Formula; Space group; Case; Functional; Remark; Result
added indium atom in densified amorphous SiO2; -; mean over cells' lowest sites; HSE06 on r2SCAN geometries; "not checked against measurements; the glass is a bond-switching model"; "transition level above valence band (+3/+1) 1.47 eV; transition level above valence band (+1/0) 6.10 eV"
amorphous InGaZnO4; -; "O atom (bonded to 1 In, 2 Ga and 1 Zn; 2.85 Å from the defect) at an O vacancy holding one H (charge -1; as H on metal; the missing O was bonded to 2 In, 1 Ga and 1 Zn; nearest metals In at 1.8 Å, Zn at 1.9 Å, Ga at 2.3 Å, In at 2.6 Å and Zn at 3.0 Å)"; r²SCAN; "not checked against measurements; a learned potential made the glass; it may ionize in a larger cell; metals trap two of the electrons, and in HSE06 such forms are almost never as stable as charge +1; without the cell's charged background, about 0.2 eV higher per unit of positive charge; with the core hole its sign may differ"; "initial-state O 1s binding-energy shift (relative to its element's mean in the defect-free film) 0.05 eV; initial-state O 1s binding-energy shift (relative to the same atom without the defect) 0.15 eV"
amorphous InGaZnO4 capped with amorphous SiO2 (model no. 2); -; "added F atom (bonded to 2 Zn at 2.07 to 2.13 Å with an angle of 142°; 4.1 Å into the amorphous InGaZnO4 from the interface) at C on O's site with added F (charge +5; 4.4 Å into the amorphous InGaZnO4 from the interface) in a stack"; r2SCAN ΔSCF on HSE06 geometries; "atoms' shifts narrowly missed their lab check; one small model of the interface; includes a wider rearrangement of the stack; an unsure alignment; atoms move off their sites"; core-level F 1s binding energy (from the valence band maximum of amorphous InGaZnO4, calibrated to one measured line) 683.32 eV
HfO2; Pca21; Y on Hf's site next to interstitial H, in its lowest form at each charge; r²SCAN; not checked against measurements; "relaxation volume (charge 0) 8.0 Å³; slope of the formation energy with tensile biaxial strain in the (001) plane (charge 0) -144 meV/%; slope of the formation energy with tensile strain under uniaxial stress along [100] (charge 0) -40 meV/%"
amorphous mixed oxide of indium, gallium and zinc in the atomic proportions 1:4:1; -; "Zn atom (neighbours O at 1.92, 1.99 and 2.00 Å; H at 1.78 Å; nearest metal In at 2.90 Å; 1.78 Å from the defect) at interstitial H (charge -1; as H on metal; nearest metals Zn at 1.8 Å, In at 1.9 Å, Ga at 2.9 Å, Zn at 2.9 Å and In at 3.1 Å)"; r²SCAN; "such values missed their lab check; a learned potential made the glass; usually not the lowest form at this charge"; "quadrupole coupling C_Q of ⁶⁷Zn 30.3 MHz; field-gradient asymmetry η 0.28"
gas-phase dissociation Pt(CO)2(NCMe) → Pt(CO)2 + MeCN; -; NCMe: acetonitrile; B2GP-PLYP-D3(BJ)//ωB97X-D3(BJ); not checked against measurements; bond dissociation energy at 0 K 0.45 eV
amorphous mixed oxide of indium, gallium and zinc in the atomic proportions 4:1:1; -; "O atom (bonded to 3 In and 1 Zn; 2.85 Å from the defect) at an O vacancy holding one H (charge -1; as H on metal; the missing O was bonded to 4 In; nearest metals In at 1.9 Å, In at 1.9 Å, In at 2.2 Å, In at 2.7 Å and In at 3.9 Å)"; r²SCAN; "not checked against measurements; a learned potential made the glass; it may ionize in a larger cell; metals trap two of the electrons, and in HSE06 such forms are almost never as stable as charge +1; without the cell's charged background, about 0.2 eV higher per unit of positive charge; with the core hole its sign may differ"; "initial-state O 1s binding-energy shift (relative to its element's mean in the defect-free film) -0.12 eV; initial-state O 1s binding-energy shift (relative to the same atom without the defect) 0.09 eV"
a-Ga-Zn-O (cation ratio Ga:Zn = 1:5); -; "metal with the most spin at an O vacancy holding one H (charge 0; with one electron trapped on metals)"; r²SCAN; "not checked against measurements; a learned potential made the glass; this method's Ga and In couplings were 30 to 70% too small in two measured radicals; the isotropic part lacks core polarization; such forms are almost never the stable ones; some sites may ionize in a larger cell; some sites aren't minima in HSE06"; "isotropic ⁶⁹Ga hyperfine coupling (mean over 13 sites where that is Ga) 1849 MHz; isotropic ⁶⁹Ga hyperfine coupling (lowest of 13 sites where that is Ga) 806 MHz; isotropic ⁶⁹Ga hyperfine coupling (highest of 13 sites where that is Ga) 3368 MHz; scatter (1σ) of the isotropic ⁶⁹Ga hyperfine coupling (over 13 sites where that is Ga) 754 MHz"
reaction AlH(CH3)2* → Al(CH3)2* + H* on Al-terminated γ-TiAl(110) precovered with 3.7 CH3CH(CH3)O per nm²; -; 1.37 nm² cell; harmonic transition-state theory on r2SCAN+rVV10//rev-vdW-DF2; "the same calculation in rev-vdW-DF2 missed its lab check on clean surfaces' barriers; the layer rearranges into a higher form than its reference, and a lower one may exist; the search may have missed a lower arrangement of the layer; the barrier may be far too high, as the top wasn't joined to the reactant; no saddle, as the path falls straight to the products; the slab's lower magnetic state isn't used; further bonds break past the saddle"; log10 of the backward rate constant in s⁻¹ (300 °C, per site at unit coverages) -0.3
Rh (metallic rhodium); Fm-3m; W randomly substituted for Rh, 2.9 per 100 lattice sites; GGA-PBEsol; -; density of states at the Fermi level 1.2 states/(eV atom)
RhAl (rhodium aluminide); Pm-3m; vacancy-mediated migration of silver, on Rh's site, paired with a vacancy of Rh; r²SCAN; -; "Bader charge of Ag (at the transition state) -1.14 e; magnetic moment of Ag (at the transition state) 0 μB; relaxation volume (at the transition state) 7.7 Å³; shortest Ag-Al distance (at the transition state) 2.62 Å; shortest Ag-Rh distance (at the transition state) 2.95 Å"
Mn interface diffusion at the Cu(111) ∥ TaN(0001) CSL interface (WC-type TaN, Ta termination); -; matched at 4:3 surface cells, rotated by 30°, TaN strained by -0.6% and -0.6%; GGA-PBEsol; "the same calculation in r2SCAN missed its lab check; an idealized interface"; "migration barrier of the pair of substitutional Mn and a vacancy on Cu sites (along [-101]) 0.58 eV; migration barrier of the pair of substitutional Mn and a vacancy on Cu sites (along [1-21]) 0.58 eV"
hexagonal La2O3; P-3m1; C on La's site, net spin 0 μB at charge -1 and 1 μB at charge -2, in a metastable form at charge -1; HISS; "it has rearranged away from the named sites; one charge is never the lowest (negative U); the same atoms are lower as another defect; the host also self-traps holes; such values missed their lab check"; vertical emission energy if radiative (hole capture at charge -2) 3.49 eV
α-quartz silicon dioxide; -; defect pair of a sulfur atom occupying an oxygen lattice site and a silicon-site vacancy, charge -1, spin 1/2, about C1 symmetry, nucleus: O with 2 Si at 1.60 to 1.83 Å, 2.77 Å from the atom with the most spin; HSE; this charge is never the stable one; "isotropic ¹⁷O hyperfine coupling a -4.56 MHz; axial ¹⁷O hyperfine coupling b (A∥ = a + 2b) -2.06 MHz; quadrupole coupling eQVzz/h of ¹⁷O -6.51 MHz; field-gradient asymmetry η 0.17; net spin on the atom (in its Voronoi cell) 0.014 electrons; net s spin on the atom (in its PAW sphere) 0.001 electrons"
a-In-Ga-O (cation ratio In:Ga = 2:1); -; In atom (bonded to 6 O at 2.10 to 2.49 Å), defect-free, quenched sample 7; LAK on r2SCAN geometries; "such values missed their lab check, which had only other elements; a learned potential made the glass"; quadrupole coupling C_Q of ¹¹⁵In 197 MHz
polar orthorhombic (Pca21) ZrO2; -; (011) film at -2% biaxial strain, lowest unconstrained path found for polarization reversal in 32 formula units; r2SCAN+rVV10; -; "volume per cation site (at the transition state) 33.26 Å³; theoretical band gap (at the transition state) 4.49 eV"